Calculated properties

- Cd$_{4}$ZnS$_{4}$Se [R3m]: DFT-PBEsol lowest q = 0 optical phonon frequency ν$_{opt}$ (minus sign if imaginary) 28.89 cm-1
- Au$_{3}$Cu$_{5}$ [Cmmm], under 12 GPa: DFT-HSE06 lowest q = 0 optical phonon frequency ν$_{opt}$ (minus sign if imaginary) 72.16 cm-1
- MgRh5 [R32], at 12 GPa: PET-OMAD-S (machine-learned potential) lowest q = 0 optical phonon frequency ν$_{opt}$ (minus sign if imaginary) 145.1 cm-1
- SrTiO3 [R3c]: r2SCAN+D3(BJ) lowest q = 0 optical phonon frequency ν$_{opt}$ (minus sign if imaginary) 22.98 cm-1, orientationally averaged electronic relative permittivity ε$_{r}$,∞ 5.541, mean long-wavelength refractive index 2.354, extraordinary minus ordinary refractive index -0.020; vs measured: SrTiO3 (Pm-3m): electronic permittivity 6.1 (from refractive index squared), refractive index 2.417 (at 580 nm); SrTiO3 (phase not stated): size of the birefringence 0.001 (single crystal, 99% 18O-substituted, ferroelectric, approximate low-temperature maximum, zero field, rotating analyzer)
- LaYTl$_{2}$S$_{4}$ [P2/m], +0.8% (001) biaxial strain: DFT-PBEsol lowest q = 0 optical phonon frequency ν$_{opt}$ (minus sign if imaginary) 34.20 cm-1, orientationally averaged electronic relative permittivity ε$_{r}$,∞ 7.404, mean long-wavelength refractive index 2.721
- HgZn4Te5 [R3m], at 2 GPa: DFT-HSE06 lowest q = 0 optical phonon frequency ν$_{opt}$ (minus sign if imaginary) 21.74 cm-1
- BaCaOS [P63mc]: DFT-r2SCAN lowest q = 0 optical phonon frequency ν$_{opt}$ (minus sign if imaginary) 50.06 cm-1, orientationally averaged electronic relative permittivity ε$_{r}$,∞ 3.671, mean long-wavelength refractive index 1.916, extraordinary minus ordinary refractive index -0.009
- PbCd$_{2}$S$_{3}$ [Imm2], +4.5% strain along the [001] axis, no transverse cell relaxation: DFT-r2SCAN lowest q = 0 optical phonon frequency ν$_{opt}$ (minus sign if imaginary) 34.30 cm-1, orientationally averaged electronic relative permittivity ε$_{r}$,∞ 5.786, mean long-wavelength refractive index 2.405
- AuAs [P21/m]: PET-OMat-S (machine-learned potential) lowest q = 0 optical phonon frequency ν$_{opt}$ (minus sign if imaginary) 32.62 cm-1
- K$_{2}$PtF$_{4}$ [P4/mmm]: PET-MAD-S 1.6 (machine-learned potential) lowest q = 0 optical phonon frequency ν$_{opt}$ (minus sign if imaginary) 105.5 cm-1
- Ba2MgIn3 [Cm]: MACE-MPA-0 (machine-learned potential) lowest q = 0 optical phonon frequency ν$_{opt}$ (minus sign if imaginary) 54.01 cm-1
- LaRhNiZn [R3m]: DFT-PBEsol lowest q = 0 optical phonon frequency ν$_{opt}$ (minus sign if imaginary) 71.61 cm-1, phonon-limited in-plane resistivity ρ$_{ab}$ at 300 K 26.88 μΩ cm, phonon-limited electrical resistivity ρ$_{c}$ at 300 K 60.95 μΩ cm, total EPC strength λ 0.520, mean free path of electrons at 300 K 4.131 nm
- KTlGe$_{2}$Br$_{6}$ [R3]: DFT-PBEsol lowest q = 0 optical phonon frequency ν$_{opt}$ (minus sign if imaginary) 26.29 cm-1
- KAuTe$_{2}$ [P4/mbm]: PET-OMat-S (machine-learned potential) lowest q = 0 optical phonon frequency ν$_{opt}$ (minus sign if imaginary) 15.42 cm-1, mean κ$_{lat}$ (T = 300 K) 0.879 W/mK, lattice thermal conductivity perpendicular to the c axis at 300 K 0.234 W/mK, lattice thermal conductivity in the c direction at 300 K 2.168 W/mK, average κ$_{L}$ at 300 K (isotopically pure) 0.882 W/mK
- Al3P2As [C222]: GFN1-xTB (tight binding) lowest q = 0 optical phonon frequency ν$_{opt}$ (minus sign if imaginary) 84.27 cm-1
- Hf2VAu [P4/mmm]: DFT-r2SCAN lowest q = 0 optical phonon frequency ν$_{opt}$ (minus sign if imaginary) 96.18 cm-1